Calculated properties

## ordered KTe$_{0.5}$S$_{1.5}$ in P2$_1$/c
r2SCAN+SOC results
valence-band spin-splitting energy: 0.00 meV
valence-band spin-splitting constant: 0.00 eV Å
spin-orbit-induced spin splitting in the conduction band: 0.00 meV
CB spin-splitting coefficient α: 0.00 eV Å

## MoRhIr$_2$ in Amm2
DFT-r2SCAN results
real part of the relative permittivity at 633 nm: 12
optical dielectric constant (imaginary part, 633 nm): 46

## La$_4$YGa$_5$ in P4/mmm
DFT-r2SCAN results
bulk elastic modulus: 59 GPa

## La2Ag5Zn5 in Pmmm
DFT-r2SCAN results
real part of the relative permittivity at 633 nm: -11
optical dielectric constant (imaginary part, 633 nm): 14

## Rb3Sc2Br9 in P63/mmc
r2SCAN+rVV10 results
distance between the nearest scandium and bromine atoms: 2.54 Å
distance between the nearest rubidium and bromine atoms: 3.68 Å

## LaCu$_2$ScO$_2$Se$_2$ in P4mm
r2SCAN shifted to the HSE06 gap results
computed absorption edge offset above E$_g$: 0.25 eV
energy at which direct absorption first reaches 10 per micrometre: 2.58 eV
absorption coefficient at 589 nm from direct transitions: 1.1 per μm
theoretical maximum power conversion efficiency of a 0.5 μm thick solar cell from direct absorption: 17.5 %

## La8Ir4Au in R-3m
DFT-r2SCAN results
unscreened free-carrier plasma energy ħω_p: 2.47 eV
lowest principal unscreened plasma frequency: 2.12 eV
position of the lowest plasmon resonance: 11.22 eV
plasmonic figure of merit −ε′/ε″ at 633 nm: 0.30
solar absorptance at zero transmittance: 48 %
VLT (10 nm film): 45 %

## Ni$_2$Zn$_2$Al in Imma
DFT-r2SCAN results
reflectivity (450 nm): 38 %
reflectivity (550 nm): 48 %
reflectivity (633 nm): 56 %
reflectivity (650 nm): 58 %

## C$_{10}$H$_{10}$CrO$_5$S in P-1
r2SCAN+rVV10 results
m$_e$* (30° from [101]): 21 m_e
m$_e$* (21° from [10−1]): 25 m_e

## Ag$_2$Zn$_5$ in C2/m
DFT-r2SCAN results
ε$_2$^inter(0.5 eV): 37
ε$_2$^inter(0.75 eV): 45
ε$_2$^inter(1 eV): 51
ε$_2$^inter(1.25 eV): 37
ε$_2$^inter(1.5 eV): 28
ε$_2$^inter(2 eV): 20

## UW$_3$O$_{11}$ in Pmma
r2SCAN+U results
magnetization M: 0.11 Bohr magnetons per atom

## CsMgPdF$_5$ in Imma
DFT-HSE06 results
computed smallest direct gap: 3.13 eV
bandgap calculated with spin–orbit coupling (SOC): 3.11 eV